DFT results

crystal, symmetry, case, functional, remark, result
Cd2STe, R3m, "neutral Cd-on-Te antisite (site 2 of 4), 48-atom cell, from the pure elements", r2SCAN+D3(BJ), doubtful, formation energy 3.19 eV
hexagonal SrRuGe₃(112̄0) slab, P6₃/mmc, slab thickness = 9.2 Å, HISS, -, density of states within about 0.2 eV of the Fermi level 0.356 states/eV per atom
La6CO5, C2/m, -, MACE-MPA-0 (machine-learned potential), without LO-TO splitting, highest zone-center phonon frequency 327 cm-1
orthorhombic SrGaP, Pnma, "Te_P, 1/8 substitution", r2SCAN meta-GGA, -, lattice constant a 7.386 Å; lattice constant b 4.729 Å; lattice constant c 8.669 Å; mean distance from the doped site to its 2 nearest neighbours 2.855 Å; change in volume per atom 3.645 %
SnSi8C, Cm, "neutral Si vacancy (site 7 of 8), 30-atom cell", GFN1-xTB (tight binding), -, density of states within about 0.4 eV of the Fermi level 0.385 states/eV per atom
trigonal Ti₃VC₂P₂, P3m1, "neutral vanadium on the Ti site (site 3 of 3), 32-atom simulation cell", r2SCAN meta-GGA, -, mean outward shift of the defect site's first shell of neighbours -0.029 Å; largest shift of a host atom 0.039 Å
Hf2CN, P4/nmm, -, HSE03+SOC, -, density of states within about 0.2 eV of the Fermi level 0.158 states/eV per atom
La2PtPdAsP, Cm, -, WC, -, density of states within about 0.4 eV of the Fermi level 0.385 states/eV per atom
SbBO3, -, "Zn substituting for Sb in a sheet, 1 in 6", SevenNet-l3i5 (machine-learned potential), -, substitution energy 1.40 eV
tetragonal NbSiSb(101) slab, P4/nmm, slab thickness = 9.9 Å, DFT (PBEsol), -, density of states within about 0.2 eV of the Fermi level 0.717 states/eV per atom
monoclinic SrAu₈Ag₃, Cm, -, DFT (PBEsol), -, bulk modulus 108 GPa
tetragonal iron disilicide, -, "In_Si, 1/16 substitution", SevenNet-0 (machine-learned potential), -, substitution energy 1.31 eV